Calculated properties

CrPSe3 (space group P21/m) was studied in r2SCAN+rVV10, where its 11 component of the elastic stiffness tensor in Voigt notation equals 101 GPa, its 12 component of the elastic stiffness tensor in Voigt notation equals 43.7 GPa, its 13 component of the elastic stiffness tensor in Voigt notation equals 8.8 GPa, its 22 component of the elastic stiffness tensor in Voigt notation equals 113 GPa, its 23 component of the elastic stiffness tensor in Voigt notation equals 8.6 GPa and its 33 component of the elastic stiffness tensor in Voigt notation equals 34.9 GPa.
Zr2TaSe6 (space group C2/m) was studied in r2SCAN+rVV10, where its 46 component of the elastic stiffness tensor in Voigt notation equals 20.0 GPa.
fergusonite HoNbO4 was studied in r2SCAN meta-GGA, where its 11 component of the elastic stiffness tensor in Voigt notation equals 246 GPa, its 12 component of the elastic stiffness tensor in Voigt notation equals 81.5 GPa, its 13 component of the elastic stiffness tensor in Voigt notation equals 164 GPa, its 22 component of the elastic stiffness tensor in Voigt notation equals 244 GPa, its 23 component of the elastic stiffness tensor in Voigt notation equals 92.5 GPa and its 33 component of the elastic stiffness tensor in Voigt notation equals 286 GPa.
Fe2(C2O4)(HPO4)2·2H2O (space group P-1) was studied in r2SCAN+U+rVV10, where its 24 component of the elastic stiffness tensor in Voigt notation equals 11.9 GPa, its 25 component of the elastic stiffness tensor in Voigt notation equals 0.3 GPa, its 26 component of the elastic stiffness tensor in Voigt notation equals -5.6 GPa, its 34 component of the elastic stiffness tensor in Voigt notation equals 27.2 GPa, its 35 component of the elastic stiffness tensor in Voigt notation equals -8.8 GPa and its 36 component of the elastic stiffness tensor in Voigt notation equals 1.8 GPa.
Within r2SCAN meta-GGA, Ca2Pt2Zn3Ga (space group Cm) is found to have a 44 component of the elastic stiffness tensor in Voigt notation of 43.4 GPa, a 55 component of the elastic stiffness tensor in Voigt notation of 24.2 GPa, a 66 component of the elastic stiffness tensor in Voigt notation of 27.7 GPa, a 15 component of the elastic stiffness tensor in Voigt notation of 3.0 GPa, a 25 component of the elastic stiffness tensor in Voigt notation of 5.7 GPa and a 35 component of the elastic stiffness tensor in Voigt notation of 4.7 GPa.
Within r2SCAN meta-GGA, Ti2AuN (space group Cmcm) is found to have a 44 component of the elastic stiffness tensor in Voigt notation of 118 GPa, a 55 component of the elastic stiffness tensor in Voigt notation of 98.5 GPa and a 66 component of the elastic stiffness tensor in Voigt notation of 32.0 GPa.
Within r2SCAN meta-GGA, Ni2Ga (space group C2/m) is found to have a 11 component of the elastic stiffness tensor in Voigt notation of 292 GPa, a 12 component of the elastic stiffness tensor in Voigt notation of 172 GPa, a 13 component of the elastic stiffness tensor in Voigt notation of 114 GPa, a 22 component of the elastic stiffness tensor in Voigt notation of 283 GPa, a 23 component of the elastic stiffness tensor in Voigt notation of 133 GPa and a 33 component of the elastic stiffness tensor in Voigt notation of 319 GPa.
C9H11ClCuN6 (space group Pmn21) was studied in r2SCAN+rVV10, where its 44 component of the elastic stiffness tensor in Voigt notation equals 6.5 GPa, its 55 component of the elastic stiffness tensor in Voigt notation equals 3.0 GPa and its 66 component of the elastic stiffness tensor in Voigt notation equals 4.0 GPa.
Within r2SCAN meta-GGA, Sc3MgZn8 (space group P3m1) is found to have a 11 component of the elastic stiffness tensor in Voigt notation of 164 GPa, a 12 component of the elastic stiffness tensor in Voigt notation of 52.1 GPa, a 13 component of the elastic stiffness tensor in Voigt notation of 45.8 GPa, a 33 component of the elastic stiffness tensor in Voigt notation of 173 GPa, a 44 component of the elastic stiffness tensor in Voigt notation of 56.9 GPa and a 14 component of the elastic stiffness tensor in Voigt notation of 8.1 GPa.
ScMg3Ag2 (space group Pmc21) was studied in r2SCAN meta-GGA, where its 11 component of the elastic stiffness tensor in Voigt notation equals 96.5 GPa, its 12 component of the elastic stiffness tensor in Voigt notation equals 48.7 GPa, its 13 component of the elastic stiffness tensor in Voigt notation equals 52.4 GPa, its 22 component of the elastic stiffness tensor in Voigt notation equals 99.4 GPa, its 23 component of the elastic stiffness tensor in Voigt notation equals 43.7 GPa and its 33 component of the elastic stiffness tensor in Voigt notation equals 61.2 GPa.
Within r2SCAN meta-GGA, Ta2SeS2 (space group P21/m) is found to have a 46 component of the elastic stiffness tensor in Voigt notation of 13.8 GPa.
TiNb4Mn5 (space group P4/mmm) was studied in r2SCAN meta-GGA, where its 11 component of the elastic stiffness tensor in Voigt notation equals 445 GPa, its 12 component of the elastic stiffness tensor in Voigt notation equals 114 GPa, its 13 component of the elastic stiffness tensor in Voigt notation equals 112 GPa, its 33 component of the elastic stiffness tensor in Voigt notation equals 441 GPa, its 44 component of the elastic stiffness tensor in Voigt notation equals 71.2 GPa and its 66 component of the elastic stiffness tensor in Voigt notation equals 75.5 GPa.
Within r2SCAN+U, Fe2B2O5 (space group P-1) is found to have a 45 component of the elastic stiffness tensor in Voigt notation of -10.6 GPa, a 46 component of the elastic stiffness tensor in Voigt notation of 8.7 GPa and a 56 component of the elastic stiffness tensor in Voigt notation of -7.3 GPa.
Within r2SCAN+U, Na4FeO4 (space group P-1) is found to have a 44 component of the elastic stiffness tensor in Voigt notation of 26.9 GPa, a 55 component of the elastic stiffness tensor in Voigt notation of 25.3 GPa, a 66 component of the elastic stiffness tensor in Voigt notation of 34.0 GPa, a 14 component of the elastic stiffness tensor in Voigt notation of -1.7 GPa, a 15 component of the elastic stiffness tensor in Voigt notation of -4.2 GPa and a 16 component of the elastic stiffness tensor in Voigt notation of -6.7 GPa.
Within r2SCAN+rVV10, BiHg4S2Cl5 (space group P21) is found to have a 46 component of the elastic stiffness tensor in Voigt notation of -0.3 GPa.
Within r2SCAN meta-GGA, Gd4Co3Ga16 (space group P4/mmm) is found to have a 11 component of the elastic stiffness tensor in Voigt notation of 180 GPa, a 12 component of the elastic stiffness tensor in Voigt notation of 63.0 GPa, a 13 component of the elastic stiffness tensor in Voigt notation of 45.8 GPa, a 33 component of the elastic stiffness tensor in Voigt notation of 184 GPa, a 44 component of the elastic stiffness tensor in Voigt notation of 60.4 GPa and a 66 component of the elastic stiffness tensor in Voigt notation of 83.5 GPa.
Cu2HgSiTe3Se (space group Cm) was studied in r2SCAN+rVV10, where its 46 component of the elastic stiffness tensor in Voigt notation equals -1.1 GPa.
Within r2SCAN meta-GGA, Ba8PdPt2Au (space group P2/m) is found to have a 46 component of the elastic stiffness tensor in Voigt notation of 1.3 GPa.
Within r2SCAN meta-GGA, skutterudite LaFe4As12 is found to have a 11 component of the elastic stiffness tensor in Voigt notation of 275 GPa, a 12 component of the elastic stiffness tensor in Voigt notation of 44.6 GPa and a 44 component of the elastic stiffness tensor in Voigt notation of 86.2 GPa.
KCN7 (space group P21/c) was studied in r2SCAN meta-GGA, where its 11 component of the elastic stiffness tensor in Voigt notation equals 28.3 GPa, its 12 component of the elastic stiffness tensor in Voigt notation equals 9.7 GPa, its 13 component of the elastic stiffness tensor in Voigt notation equals 12.2 GPa, its 22 component of the elastic stiffness tensor in Voigt notation equals 33.8 GPa, its 23 component of the elastic stiffness tensor in Voigt notation equals 14.9 GPa and its 33 component of the elastic stiffness tensor in Voigt notation equals 16.3 GPa.
MgFe2(PO4)2(OH)2·8H2O (space group P-1) was studied in r2SCAN+U, where its 24 component of the elastic stiffness tensor in Voigt notation equals 1.8 GPa, its 25 component of the elastic stiffness tensor in Voigt notation equals -1.6 GPa, its 26 component of the elastic stiffness tensor in Voigt notation equals -2.6 GPa, its 34 component of the elastic stiffness tensor in Voigt notation equals 11.3 GPa, its 35 component of the elastic stiffness tensor in Voigt notation equals -0.9 GPa and its 36 component of the elastic stiffness tensor in Voigt notation equals -2.7 GPa.
Sr8Mn2PtN8 (space group C2/m) was studied in r2SCAN meta-GGA, where its 46 component of the elastic stiffness tensor in Voigt notation equals -0.6 GPa.
CrAl3 (space group C2/m) was studied in r2SCAN meta-GGA, where its 11 component of the elastic stiffness tensor in Voigt notation equals 175 GPa, its 12 component of the elastic stiffness tensor in Voigt notation equals 62.9 GPa, its 13 component of the elastic stiffness tensor in Voigt notation equals 46.4 GPa, its 22 component of the elastic stiffness tensor in Voigt notation equals 158 GPa, its 23 component of the elastic stiffness tensor in Voigt notation equals 58.5 GPa and its 33 component of the elastic stiffness tensor in Voigt notation equals 203 GPa.
Within r2SCAN meta-GGA, CaGaGe3 (space group P21/m) is found to have a 44 component of the elastic stiffness tensor in Voigt notation of 57.7 GPa, a 55 component of the elastic stiffness tensor in Voigt notation of 33.5 GPa, a 66 component of the elastic stiffness tensor in Voigt notation of 32.5 GPa, a 15 component of the elastic stiffness tensor in Voigt notation of 3.3 GPa, a 25 component of the elastic stiffness tensor in Voigt notation of 3.2 GPa and a 35 component of the elastic stiffness tensor in Voigt notation of -0.8 GPa.
ordered VW0.25Mo0.75 (space group Pmmm) was studied in r2SCAN meta-GGA, where its 44 component of the elastic stiffness tensor in Voigt notation equals 116 GPa, its 55 component of the elastic stiffness tensor in Voigt notation equals 44.8 GPa and its 66 component of the elastic stiffness tensor in Voigt notation equals 43.8 GPa.
Within r2SCAN meta-GGA, YIr3Si2 (space group Imma) is found to have a 11 component of the elastic stiffness tensor in Voigt notation of 432 GPa, a 12 component of the elastic stiffness tensor in Voigt notation of 136 GPa, a 13 component of the elastic stiffness tensor in Voigt notation of 147 GPa, a 22 component of the elastic stiffness tensor in Voigt notation of 387 GPa, a 23 component of the elastic stiffness tensor in Voigt notation of 108 GPa and a 33 component of the elastic stiffness tensor in Voigt notation of 371 GPa.
zinc-blende CdS (space group F-43m) was studied in r2SCAN meta-GGA, where its 11 component of the elastic stiffness tensor in Voigt notation equals 72.7 GPa, its 12 component of the elastic stiffness tensor in Voigt notation equals 54.3 GPa and its 44 component of the elastic stiffness tensor in Voigt notation equals 25.8 GPa.
Within r2SCAN meta-GGA, BaRhAgGe (space group P4/nmm) is found to have a 11 component of the elastic stiffness tensor in Voigt notation of 93.2 GPa, a 12 component of the elastic stiffness tensor in Voigt notation of 46.2 GPa, a 13 component of the elastic stiffness tensor in Voigt notation of 36.3 GPa, a 33 component of the elastic stiffness tensor in Voigt notation of 69.5 GPa, a 44 component of the elastic stiffness tensor in Voigt notation of 10.6 GPa and a 66 component of the elastic stiffness tensor in Voigt notation of 49.3 GPa.
Within r2SCAN+rVV10, CaSnI4 (space group C2/m) is found to have a 46 component of the elastic stiffness tensor in Voigt notation of -0.5 GPa.
Within r2SCAN+U+rVV10, CdFe2Br8 (space group C2/m) is found to have a 46 component of the elastic stiffness tensor in Voigt notation of -1.2 GPa.
Within r2SCAN meta-GGA, YRu2Al10 (space group Cmcm) is found to have a 44 component of the elastic stiffness tensor in Voigt notation of 76.4 GPa, a 55 component of the elastic stiffness tensor in Voigt notation of 72.5 GPa and a 66 component of the elastic stiffness tensor in Voigt notation of 54.9 GPa.
Within r2SCAN meta-GGA, Ho2Zn17 (space group R-3m) is found to have a 11 component of the elastic stiffness tensor in Voigt notation of 184 GPa, a 12 component of the elastic stiffness tensor in Voigt notation of 59.4 GPa, a 13 component of the elastic stiffness tensor in Voigt notation of 48.3 GPa, a 33 component of the elastic stiffness tensor in Voigt notation of 194 GPa, a 44 component of the elastic stiffness tensor in Voigt notation of 61.4 GPa and a 14 component of the elastic stiffness tensor in Voigt notation of -3.0 GPa.